{"compound": "(010) ordered Hf0.5Zr1.5N surface", "space_group": "Amm2", "system": "15.2 Å film", "method": "r2SCAN meta-GGA", "mean distance to the nearest neighbour [Å]": 2.231, "distance between the film's outermost nuclei [Å]": 14.28, "shortest distance between two atoms [Å]": 2.175}
{"compound": "(100) In1 Pd3 surface", "space_group": "Pmmn", "system": "9.2 Å film", "method": "r2SCAN meta-GGA", "mean distance to the nearest neighbour [Å]": 2.776, "distance between the film's outermost nuclei [Å]": 6.891, "shortest distance between two atoms [Å]": 2.767}
{"compound": "(11-20) F6 In1 Mn1 V1 surface", "space_group": "P312", "system": "5.5 Å film", "method": "r2SCAN meta-GGA", "mean distance to the nearest neighbour [Å]": 1.945, "distance between the film's outermost nuclei [Å]": 5.652, "shortest distance between two atoms [Å]": 1.842}
{"compound": "RuNiAl", "space_group": "Cmcm", "system": "(001) surface, 9.4 Å film", "method": "DFT (PBEsol)", "mean distance to the nearest neighbour [Å]": 2.503, "distance between the film's outermost nuclei [Å]": 7.721, "shortest distance between two atoms [Å]": 2.466}
{"compound": "Ba2LaAg6", "space_group": "P6/mmm", "system": "(10-10) surface, 21.6 Å film", "method": "r2SCAN meta-GGA", "mean distance to the nearest neighbour [Å]": 2.969, "distance between the film's outermost nuclei [Å]": 19.21, "shortest distance between two atoms [Å]": 2.688}
{"compound": "(11-20) Al2 Ga1 Ni4 Y1 surface", "space_group": "R-3m", "system": "6.0 Å film", "method": "r2SCAN meta-GGA", "mean distance to the nearest neighbour [Å]": 2.432, "distance between the film's outermost nuclei [Å]": 4.434, "shortest distance between two atoms [Å]": 2.314}
{"compound": "GdZnAsO", "space_group": "P4/nmm", "system": "(100) surface, 7.9 Å film", "method": "DFT (PBEsol)", "mean distance to the nearest neighbour [Å]": 2.305, "distance between the film's outermost nuclei [Å]": 6.097, "shortest distance between two atoms [Å]": 2.118}
{"compound": "(11-20) Pd3 Sc2 Sn2 surface", "space_group": "R3m", "system": "4.5 Å film", "method": "r2SCAN meta-GGA", "mean distance to the nearest neighbour [Å]": 2.629, "distance between the film's outermost nuclei [Å]": 2.471, "shortest distance between two atoms [Å]": 2.533}
{"compound": "(001) Al4 Fe1 Y1 surface", "space_group": "Pmma", "system": "6.7 Å film", "method": "r2SCAN meta-GGA", "mean distance to the nearest neighbour [Å]": 2.537, "distance between the film's outermost nuclei [Å]": 4.866, "shortest distance between two atoms [Å]": 2.311}
{"compound": "(110) Co1 Pd1 V2 surface", "space_group": "P4/mmm", "system": "3.7 Å film", "method": "r2SCAN meta-GGA", "mean distance to the nearest neighbour [Å]": 2.360, "distance between the film's outermost nuclei [Å]": 1.845, "shortest distance between two atoms [Å]": 2.275}
{"compound": "(110) C1 Ge2 surface", "space_group": "I4_1/amd", "system": "7.4 Å film", "method": "r2SCAN meta-GGA", "mean distance to the nearest neighbour [Å]": 1.935, "distance between the film's outermost nuclei [Å]": 6.188, "shortest distance between two atoms [Å]": 1.837}
{"compound": "Zr2NbAg", "system": "(110) film, about 7 Å thick, with Cd for the outermost Ag", "method": "DFT (PBEsol)", "mean distance to the nearest neighbour [Å]": 2.873, "height between the outermost atoms [Å]": 4.974, "distance from a replaced site to the nearest atom of the rest of the film [Å]": 3.027}